First-principles data

DFT (PBEsol) predicts that Ni2ZrGeN4 [Cm] has a mean atomic volume of 15.1 Å³ per atom.

PET-OMat-S (machine-learned potential) gives HfMoCo4 [F-43m] a mean atomic volume of 12.7 Å³ per atom.